With RPBE//rev-vdW-DF2, we obtain for the reaction 1/2 [RuF5]2(g) + 5 Al(CH3)3(g) → Ru(s) + 5 Al(CH3)2F(g) + 5 CH3(g) (remark: this method missed its lab check, putting depositions too far uphill) a reaction energy (electronic) of -2.01 eV, a free energy change of the reaction at 200 °C, 1 bar of each gas of -5.64 eV, a free energy change of the reaction at 300 °C, 1 bar of each gas of -6.30 eV and a free energy change of the reaction at 400 °C, 1 bar of each gas of -6.96 eV.